DFT results

At the PBEsol (partly with r2SCAN force constants) + T-matrix level, Sn on C's site in 4H-SiC (space group P63mc) (4H polytype, hexagonal (h) C site, charge +2) (remark: not checked against measurements; the defect's scattering is probably a little low; a charged defect's resonance can depend on the cell's size; rough, as its electronic state depends on the k-points; the force constants are rough; sensitive to a small gap between the defect's levels) shows a f_res,min from the phonon scattering phase shifts, sharp or broad resonance of 2.6 THz.

According to r2SCAN + T-matrix, an interstitial nitrogen atom (N(i)) in diamond cubic Si (space group Fd-3m, No. 227) (charge state +1) (remark: not checked against measurements; rough, as an atom is too loosely held to be harmonic) has a f_res,min from the phonon scattering phase shifts, sharp or broad resonance of 2.2 THz.

At the PBEsol (partly with r2SCAN force constants) + T-matrix level, Pd on C's site in C (space group Fd-3m) (charge +2) (remark: not checked against measurements; from a small supercell, whose images affect the defect strongly) shows a f_res,min from the phonon scattering phase shifts, sharp or broad resonance of 5.5 THz.

At the PBEsol (partly with r2SCAN force constants) + T-matrix level, iron substituting for indium (Fe(In)) in GaInZnO4 (space group R3m, No. 160) (ordered supercell, q = 0, 5 unpaired spins) (remark: not checked against measurements; leaves out scattering by the defect's spin or reorientation; the real, disordered material conducts heat much less well) shows a f_res,min from the phonon scattering phase shifts, sharp or broad resonance of 3.0 THz.

According to PBEsol (partly with r2SCAN force constants) + T-matrix, iron substituting for tin (Fe(Sn)) in rutile SnO2 (space group P42/mnm, No. 136) (+1 charge state with 3 unpaired e⁻) (remark: not checked against measurements; the defect's scattering is probably a little low; a charged defect's resonance can depend on the cell's size; leaves out scattering by the defect's spin or reorientation; the change in the bonds probably reaches beyond the atoms calculated; sensitive to a small gap between the defect's levels) has a f_res,min from the phonon scattering phase shifts, sharp or broad resonance of 4.4 THz.

At the PBEsol (partly with r2SCAN force constants) + T-matrix level, lanthanum substituting for aluminum (La(Al)) in α-Al2O3 (charge state 0, optimized geometry with off-center La) (remark: not checked against measurements) shows a f_res,min from the phonon scattering phase shifts, sharp or broad resonance of 3.4 THz.

According to PBEsol (partly with r2SCAN force constants) + T-matrix, the Se vacancy in sphalerite ZnSe (charge state +2) (remark: not checked against measurements; the defect's scattering is probably a little low; a charged defect's resonance can depend on the cell's size; a lower structure may have been missed; this charge state may not be the stable one) has a f_res,min from the phonon scattering phase shifts, sharp or broad resonance of 2.8 THz.